Computed values

Li4Al4Si3Ge (P-43m); PET-OMAD-S (machine-learned potential); bulk modulus B0 64 GPa
Co3Pt6CuNi2 (C2/m); GGA-PBEsol; bulk modulus B0 249 GPa
PtPdAgZn (Pmmm); HSE; bulk modulus B0 153 GPa
Ag2Ga2SeTe3 (C2); HSEsol; bulk modulus B0 53 GPa
Li2GaRhO4 (P2/m); GGA-PBEsol; bulk modulus B0 131 GPa
VCoSi (F-43m); PET-OMat-S (machine-learned potential); bulk modulus B0 191 GPa
PbGe7 (P-4m2); GGA-PBEsol; bulk modulus B0 58 GPa
Ti2ZnSn (P4/mmm); GGA-PBEsol; bulk modulus B0 120 GPa
Cu3Sn2Pb (R32); PET-OMat-S (machine-learned potential); bulk modulus B0 66 GPa
Mg2ZrTaN4 (P2/m); GGA-PBEsol; bulk modulus B0 208 GPa
Ta7NbPt4 (I4mm); GGA-PBEsol; bulk modulus B0 233 GPa
CdZn3Se3Te (R3m); HISS; bulk modulus B0 60 GPa
Sr2SnO3F2 (P4/nmm); GGA-PBEsol; bulk modulus B0 87 GPa
Sn2SSe3 (C2); GGA-PBEsol; bulk modulus B0 13 GPa
TaNb3As4 (C2); GGA-PBEsol; bulk modulus B0 181 GPa
Ca8Cu3Ag (P422); PET-MAD-S 1.6 (machine-learned potential); bulk modulus B0 30 GPa
Mg4CdZnO6 (P-3m1); GGA-PBEsol; bulk modulus B0 160 GPa
Y3Zr3SbAs5 (Cm); GGA-PBEsol; bulk modulus B0 100 GPa
BeGePAs (I212121); GGA-PBEsol; bulk modulus B0 82 GPa
SrIr2O6 (P-31m); SevenNet-0 (machine-learned potential); bulk modulus B0 83 GPa
LiBiCl6 (P312); HSE; bulk modulus B0 13 GPa
LaTaNbIr2 (I-4m2); PET-OMAD-S (machine-learned potential); bulk modulus B0 157 GPa
Ga3NPSb (P3m1); HSEsol; bulk modulus B0 87 GPa
Li6Br2I3Cl (P1); PET-OMat-S+D3(BJ) (machine-learned potential); bulk modulus B0 21 GPa